Simulation summary

Calculations on Si diffusion along the coincidence interface of W(001) with TiN(001) (8:9 heterointerface supercell, azimuthal angle 45°, misfit strain of -0.2% and -0.2% accommodated in TiN) with DFT-r2SCAN (remark: this method missed its lab check; an idealized interface) yield a migration barrier of the pair of substitutional Si and a vacancy on W sites (along [010]) of 3.02 eV, a migration barrier of the pair of substitutional Si and a vacancy on W sites (along [-100]) of 3.02 eV, a migration barrier of the Si interstitial or interstitialcy (along [010]) of 3.57 eV and a migration barrier of the Si interstitial or interstitialcy (along [-100]) of 3.46 eV.